Computed values

LiNaMoSe4 (No. 82)
functional: r2SCAN+rVV10
ΔE_f: -0.71 eV per atom

Rb4AuBr2Cl (P2/m)
functional: DFT (PBEsol)
atomic volume: 38.9 Å^3/atom

ordered BaS0.25Se0.75 (No. 166)
functional: SevenNet-l3i5 (machine-learned potential)
elastic modulus C44: 21.86 GPa
Poisson's ratio (Voigt–Reuss–Hill average): 0.283
longitudinal wave speed c_L in a polycrystal: 3.538 km/s
shear sound speed (polycrystalline): 1.946 km/s
Debye temperature from elastic constants: 194.7 K

YScO4 (No. 8), -1% biaxial strain in the (010) plane
functional: DFT (r2SCAN)
lowest q = 0 optical phonon frequency ν_opt (minus sign if imaginary): 168.5 cm⁻¹
average electronic part of the relative permittivity: 4.203
mean long-wavelength refractive index: 2.050

KNa2POS3 (Cm), at 1 GPa
functional: DFT (r2SCAN)
lowest q = 0 optical phonon frequency ν_opt (minus sign if imaginary): 80.44 cm⁻¹
average electronic part of the relative permittivity: 3.276
mean long-wavelength refractive index: 1.810

Ru2CoAl3 (No. 123)
functional: RPA@r2SCAN
remark: doubtful: it includes the strain energy of another functional's geometry
ΔE_f: -0.60 eV per atom

Mg3Zn2O5 (C2/m), -0.75% biaxial strain in the (010) plane
functional: r2SCAN+D3(BJ)
E(ε) − E(0): 1.285 meV atom⁻¹
mean biaxial stress (tension positive): -2.963 GPa

ordered LiAl0.5Ga0.5I4 (No. 5), +0.75% uniaxial strain along [001]
functional: DFT (PBEsol)
E(ε) − E(0): 0.034 meV atom⁻¹
applied uniaxial stress (σ > 0 for tension): 0.038 GPa

BaSrCaFeO5 (No. 44), at 4 GPa
functional: DFT (r2SCAN)
calculated bandgap: 0.00 eV

Sn5GeSi3C (Cm), at 0.5 GPa
functional: PET-MAD-S 1.6 (machine-learned potential)
lowest q = 0 optical phonon frequency ν_opt (minus sign if imaginary): 51.54 cm⁻¹

MgAl2SnAs4 (No. 121)
functional: DFT (PBEsol)
bulk modulus K: 61 GPa

TiAgZnAl (No. 47)
functional: DFT (r2SCAN)
mass density: 6.534 g/cm^3
nearest-neighbor distance averaged over all atoms: 2.763 Å
a: 3.753 Å
length of lattice vector b: 4.057 Å
length of lattice vector c: 4.141 Å
mean bond length between the Ag site and its 12 nearest neighbours: 2.819 Å

cubic Laves phase NbCr2
functional: AM05
remark: without LO-TO splitting
highest-frequency Γ mode without LO–TO splitting: 413 cm⁻¹

Hf3Cu (No. 123), on the lattice of Hf3Pd
functional: DFT (r2SCAN)
average DOS within approximately ±0.2 eV of the Fermi level: 0.934 states/eV per atom
Fermi velocity averaged over the Fermi surface: 2.610 10⁵ m/s
Drude plasma energy ħω_p averaged over directions: 3.246 eV
ħω_p,ab: 3.626 eV
bare c-axis plasma frequency ω_p,c: 2.305 eV
directionally averaged resistivity–mean free path product: 15.81 10⁻¹⁶ Ω m²

BaCuCrAs2 (No. 119)
functional: DFT (r2SCAN)
a: 4.128 Å
length of lattice vector c: 12.95 Å
mass density: 6.061 g/cm^3
nearest-neighbor distance averaged over all atoms: 2.673 Å
avg. distance from Ba to its 20 NNs: 3.749 Å

CuAl2-type In2Cu (No. 140), +4.5% shear strain between [001] and [100]
functional: DFT (PBEsol)
average DOS within approximately ±0.2 eV of the Fermi level: 0.362 states/eV per atom
E(ε) − E(0): 2.859 meV atom⁻¹
τ: 1.203 GPa